[HSE] (11-20) SnZr4PN2 surface (P-6m2, No. 187), 6.7 Å film: mean density of states in a window of roughly ±0.2 eV centred on EF = 0.437 states/eV per atom
[r2SCAN+SOC] (100) Au3Zr surface (Pmmn, No. 59), 7.2 Å film: mean density of states in a window of roughly ±0.2 eV centred on EF = 0.793 states/eV per atom